DFT results

At the SevenNet-l3i5 (machine-learned potential) level, La2W2C3 (#12) shows an incompressibility of 122 GPa.
According to SevenNet-l3i5 (machine-learned potential), L12 TiPd3 (#221) (+2.4% isotropic strain within the (111) plane) has a lowest zone-center optical phonon frequency (negative if imaginary) of -53.30 cm⁻¹.
At the PBEsol level, Mn2Ag2AsS6 (#15) (remark: doubtful: the cells may differ in a second way, such as a distortion that only some of them made, so their differences needn't come from the stated change) shows a magnetic moment per atom of 0.41 Bohr magnetons per atom.
According to SCAN+rVV10, Mg2CdZnS4 (#156) has a direction-averaged hole mass mh (harmonic mean) of 0.595 m0.